Simulation summary

* ordered In0.5Ga0.5S0.125Se0.875 [P3m1, trigonal], +1.5% biaxial strain in the (0001) plane, other dimensions held: r2SCAN+D3(BJ) electron effective mass 0.16 electron masses
* ordered Sn0.25Ge0.25Si0.5O2 [P3, trigonal], +2.4% biaxial strain in the (0001) plane, other dimensions held: GLLB-SC electron effective mass 0.74 electron masses
* tin zinc oxide Sn5ZnO6 [Pmm2, orthorhombic], -1% uniaxial strain along [010]: PBE+D3(BJ) electron effective mass 0.48 electron masses
* lanthanum scandium aluminum oxide La2ScAlO6 [I4/m, tetragonal]: r2SCAN electron effective mass 0.67 electron masses
* Li2CuTeS3I [Cm], +2% biaxial strain in the (010) plane: PBEsol electron effective mass 0.39 electron masses
* Hf2SnSiO8 [I-4m2], +2.4% uniaxial strain along [110]: PBE electron effective mass 0.54 electron masses
* HfSi5N8 [I-4, tetragonal]: GLLB-SC electron effective mass 0.43 electron masses
* cesium silver antimony chloride double perovskite [Fm-3m, cubic], +2% biaxial strain in the (110) plane: PBEsol electron effective mass 0.35 electron masses
* antimony(III) oxide [Fdd2, orthorhombic], on the lattice of Au2O3: GLLB-SC electron effective mass 0.31 electron masses
* spinel ZIS: PBE electron effective mass 0.13 electron masses
* ScLuO3 [P3m1]: LDA electron effective mass 0.98 electron masses
* alpha-TeO2 [P41212]: r2SCAN electron effective mass 1.00 electron masses